DFT results

Crystal  Space group  Method  Density of states within about 0.2 eV of the Fermi level [states/eV per atom]
Mg$_2$LaAu$_2$Ga$_2$  R$\bar{3}$m, rhombohedral  r²SCAN  0.656